{"formula": "amorphous InGaZnO4 with a low mass density of 5.24 g cm⁻³", "case": "Ga atom (bonded to 4 O; 3.38 Å from the defect) at interstitial H (charge +1; as a hydroxyl; nearest metals In at 2.8 Å, Zn at 2.9 Å, In at 3.0 Å, Zn at 3.0 Å and In at 3.1 Å)", "xc": "r²SCAN", "remark": "such values missed their lab check; a learned potential made the glass; includes a lasting rearrangement of the glass", "quadrupole interaction constant C_Q of the ⁷¹Ga nucleus [MHz]": 17.5, "electric-field-gradient (EFG) asymmetry η": 0.43}
{"formula": "HCl adsorbed on α-quartz SiO2(10-10) with 7.6 vicinal silanols per nm²", "case": "coverage 0.76 × 10¹⁴ cm⁻², molecular state", "xc": "ωB97M-V//r2SCAN+rVV10", "remark": "the same calculation in r2SCAN+rVV10 missed its lab check", "electronic adsorption energy ΔE_ads, exothermic negative [eV]": -0.30}